When Sb(0001) on B-ended ScB2(11−21) (aluminium diboride structure) is calculated with r2SCAN+rVV10, the work of adhesion (lesser of the work of separation and twice the metal surface energy) is 0.70 J/m^2.